RPBE//r²SCAN+rVV10 run on a-SiO₂ surface, OH coverage 4.1 nm⁻², etch step (*O)2SiF2 + HF(g) + H2O(g) → (*O)SiF3 + *OH + H2O(g) (HF breaking the Si-O back bond, with H2O as the proton's relay; once the site has reacted with 1 HF), initial bond lengths at one Si site: Si–F 1.57 and 1.58 Å, Si–O 1.59 and 1.61 Å, cell area 1.45 nm² (remark: r2SCAN+rVV10 missed its lab check on barriers; one patch of a glass that a learned potential made; one site of one small amorphous model; the surface is metastable, as it has a lower form) finished: activation barrier relative to the adsorbed state = 0.78 eV, TS energy relative to separated reactants = 0.00 eV, activation energy of the reverse reaction, measured from the adsorbed products = 0.54 eV, highest overall barrier between any state and a later state, with the desorption step counted = 0.93 eV
r²SCAN+rVV10 run on stepped Cl-covered Si(001)-(2×1) with SB steps of the rebonded type, reaction SiH4(g) + Cl* → H* + SiH3Cl(g) (exchange with a surface group; the two bonds swap partners) at a surface Si atom that is rebonded to a step, 4.73 nm² supercell (remark: not checked against measurements) finished: activation barrier relative to the adsorbed state = 1.65 eV, transition state energy with respect to the isolated reactants = 1.40 eV, reverse reaction barrier relative to the adsorbed product state = 1.47 eV, energetic span δE, max(E_j − E_i) with state j after state i, desorption included = 1.65 eV